Calculated properties

At the RPBE on rescaled r2SCAN geometries level, Bᵢ diffusion in aluminium (Fm3̄m, no. 225) (remark: the same calculation in r2SCAN missed its lab check on diffusivities) shows an activation barrier for 3D migration neglecting zero-point vibrational energy of 0.83 eV and an Em for 3D diffusion (incl. r2SCAN ZPE) of 0.80 eV.

According to r2SCAN, Fᵢ diffusion in nickel monosilicide (Pnma, no. 62) (pathway passes through substitutional F on the Si site, with the Si atom kicked out) (remark: not checked against measurements) has an activation barrier for 3D migration neglecting zero-point vibrational energy of 0.82 eV and a ZPE-corrected migration barrier for 3D diffusion of 0.79 eV.